V₂O₅ (vanadium(V) oxide) in I4/mmm, under 4 GPa
functional: PBE+D2
mean density of states in a window of roughly ±0.2 eV centred on EF: 0.283 states/eV per atom

CoPd₂Pt in Cm
functional: DFT-PBE
volume per atom: 14.5 Å^3/atom

SnSiO4 in Cmmm, -1.2% biaxial strain in the (010) plane
functional: GW (G₀W₀@PBE)
calculated Eg: 4.58 eV

LiAu (lithium auride) in Pm-3m, at the lattice parameters of LiHg
functional: DFT-PBEsol
remark: doubtful
mean magnitude of the group velocity on the Fermi surface: 10.86 10⁵ m/s